Calculated properties

| Crystal | Space group | Case | Theory | Result |
|---|---|---|---|---|
| Zr2VMnGe2 | P-4m2 | (001) surface, 7.1 Å film | PBEsol+DMFT | maximum dynamically screened moment of a d shell in the paramagnetic state 1.339 μB; largest unscreened (instantaneous) d-shell local moment 2.389 μB; mass enhancement m*/m 1.673 |
| Na₂Mn₃Cl₈ | R-3m | fluorine at the chlorine position (3-fold site), 1 of 16 replaced | PBEsol+DMFT | maximum dynamically screened moment of a d shell in the paramagnetic state 4.877 μB; largest unscreened (instantaneous) d-shell local moment 4.889 μB |
| BaPbRhGe₂ | Fmm2 | - | PBEsol+DMFT | maximum dynamically screened moment of a d shell in the paramagnetic state 0.040 μB; largest unscreened (instantaneous) d-shell local moment 1.137 μB; mass enhancement m*/m 1.037 |
| RuRh3Co2 | P3m1 | (11-20) surface, 4.0 Å film | PBEsol+DMFT | maximum dynamically screened moment of a d shell in the paramagnetic state 1.654 μB; largest unscreened (instantaneous) d-shell local moment 1.915 μB |
| Co3AuSn2 | P-3m1 | (10-10) surface, 11.2 Å film | PBEsol+DMFT | maximum dynamically screened moment of a d shell in the paramagnetic state 1.256 μB; largest unscreened (instantaneous) d-shell local moment 1.712 μB; mass enhancement m*/m 2.642 |
| Mg₂NiO₃ | P-3m1 | neutral vacant magnesium site, 54-site supercell | PBEsol+DMFT | maximum dynamically screened moment of a d shell in the paramagnetic state 1.881 μB; largest unscreened (instantaneous) d-shell local moment 1.913 μB |
| LaNiAu₂ | Cmcm | - | PBEsol+DMFT | maximum dynamically screened moment of a d shell in the paramagnetic state 0.146 μB; largest unscreened (instantaneous) d-shell local moment 0.986 μB; mass enhancement m*/m 1.311 |
| pseudo-hollandite TlCr₅Se₈ | - | - | PBEsol+DMFT | maximum dynamically screened moment of a d shell in the paramagnetic state 3.204 μB; largest unscreened (instantaneous) d-shell local moment 3.415 μB |
| Fe₃Pd₄Ni₂ | C2/m | - | PBEsol+DMFT | maximum dynamically screened moment of a d shell in the paramagnetic state 2.860 μB; largest unscreened (instantaneous) d-shell local moment 2.981 μB |
| ordered Hf₂.₅Ti₀.₅ZrO | I4/mmm | - | PBEsol+DMFT | maximum dynamically screened moment of a d shell in the paramagnetic state 0.137 μB; largest unscreened (instantaneous) d-shell local moment 1.601 μB; mass enhancement m*/m 1.046 |
| FePt₂Ni | P4/mmm | - | PBEsol+DMFT | maximum dynamically screened moment of a d shell in the paramagnetic state 2.817 μB; largest unscreened (instantaneous) d-shell local moment 2.981 μB |
| MnGaGe | P4/nmm | - | PBEsol+DMFT | maximum dynamically screened moment of a d shell in the paramagnetic state 2.434 μB; largest unscreened (instantaneous) d-shell local moment 2.919 μB |
| CrAl | P4/nmm | neutral hydrogen in an interstitial position, 32-site supercell | PBEsol+DMFT | maximum dynamically screened moment of a d shell in the paramagnetic state 0.185 μB; largest unscreened (instantaneous) d-shell local moment 1.946 μB |
| W₃Ni₂N | P4₁32 | neutral vacant nickel site, 24-site supercell | PBEsol+DMFT | maximum dynamically screened moment of a d shell in the paramagnetic state 0.072 μB; largest unscreened (instantaneous) d-shell local moment 1.066 μB |
| MnSb₂ | Pa-3 | (111)-oriented surface, d_slab = 3.7 Å | PBEsol+DMFT | maximum dynamically screened moment of a d shell in the paramagnetic state 3.386 μB; largest unscreened (instantaneous) d-shell local moment 3.536 μB |
| NiAu₂ | - | slab cut parallel to the (001) plane, with a thickness of about 13 Å | PBEsol+DMFT | maximum dynamically screened moment of a d shell in the paramagnetic state 0.473 μB; largest unscreened (instantaneous) d-shell local moment 1.018 μB; mass enhancement m*/m 2.768 |
| Ta₂Cr₂O₁₁ | R-3m | hydrogen at the oxygen position (site 3 of 3), 1 of 22 replaced | PBEsol+DMFT | maximum dynamically screened moment of a d shell in the paramagnetic state 1.033 μB; largest unscreened (instantaneous) d-shell local moment 1.847 μB |
| CoSnF₆ | R-3 | - | PBEsol+DMFT | maximum dynamically screened moment of a d shell in the paramagnetic state 2.918 μB; largest unscreened (instantaneous) d-shell local moment 2.933 μB |
| Li2TlMnBr6 | P-1 | neutral Br vacancy (site 2 of 3), 30-atom cell | PBEsol+DMFT | maximum dynamically screened moment of a d shell in the paramagnetic state 4.794 μB; largest unscreened (instantaneous) d-shell local moment 4.814 μB |
| ZrCoSi | P2₁/m | - | PBEsol+DMFT | maximum dynamically screened moment of a d shell in the paramagnetic state 0.227 μB; largest unscreened (instantaneous) d-shell local moment 1.447 μB; mass enhancement m*/m 1.295 |
| FeTa₂S₆ | C2/m | - | PBEsol+DMFT | maximum dynamically screened moment of a d shell in the paramagnetic state 2.108 μB; largest unscreened (instantaneous) d-shell local moment 2.393 μB |
| Mn4AlC2As | P-6m2 | (11-20) surface, 7.3 Å film | PBEsol+DMFT | maximum dynamically screened moment of a d shell in the paramagnetic state 2.164 μB; largest unscreened (instantaneous) d-shell local moment 2.723 μB |
| CoPTe | P2₁/c | (010)-oriented surface, d_slab = 5.8 Å | PBEsol+DMFT | maximum dynamically screened moment of a d shell in the paramagnetic state 0.108 μB; largest unscreened (instantaneous) d-shell local moment 1.356 μB |
| lithium niobite (LiNbO₂) | - | cobalt at the lithium position, 1 of 8 replaced | PBEsol+DMFT | maximum dynamically screened moment of a d shell in the paramagnetic state 1.916 μB; largest unscreened (instantaneous) d-shell local moment 1.952 μB |
| BaMnFeAs₂ | I-4m2 | - | PBEsol+DMFT | maximum dynamically screened moment of a d shell in the paramagnetic state 3.439 μB; largest unscreened (instantaneous) d-shell local moment 3.625 μB |
| V4ZnC2S | P-6m2 | - | PBEsol+DMFT | maximum dynamically screened moment of a d shell in the paramagnetic state 0.176 μB; largest unscreened (instantaneous) d-shell local moment 1.811 μB |
| ScCo₄Sb₂ | P4₂/mnm | (100)-oriented surface, d_slab = 3.6 Å | PBEsol+DMFT | maximum dynamically screened moment of a d shell in the paramagnetic state 1.571 μB; largest unscreened (instantaneous) d-shell local moment 1.848 μB; mass enhancement m*/m 4.595 |
| Mn₃FeS₆ | R-3 | - | PBEsol+DMFT | maximum dynamically screened moment of a d shell in the paramagnetic state 3.799 μB; largest unscreened (instantaneous) d-shell local moment 3.947 μB |
| RuAgF₆ | R-3 | neutral vacant ruthenium site, 32-site supercell | PBEsol+DMFT | maximum dynamically screened moment of a d shell in the paramagnetic state 2.690 μB; largest unscreened (instantaneous) d-shell local moment 2.896 μB |
| Ti₅In₄ | - | slab cut parallel to the (110) plane, thickness ≈ 7 Å, Pb substituted for the outermost In | PBEsol+DMFT | maximum dynamically screened moment of a d shell in the paramagnetic state 0.438 μB; largest unscreened (instantaneous) d-shell local moment 1.739 μB; mass enhancement m*/m 1.313 |
| NbCoAs | Pnma | - | PBEsol+DMFT | maximum dynamically screened moment of a d shell in the paramagnetic state 0.186 μB; largest unscreened (instantaneous) d-shell local moment 1.723 μB; mass enhancement m*/m 1.291 |
| VPt₂Se₄Te₂ | C2/m | neutral vacant tellurium site, 27-site supercell | PBEsol+DMFT | maximum dynamically screened moment of a d shell in the paramagnetic state 2.109 μB; largest unscreened (instantaneous) d-shell local moment 2.536 μB |